Simulation summary

crystal	space group	theory	calculated band gap [eV]
MgRhPt3	#63	r²SCAN	0.00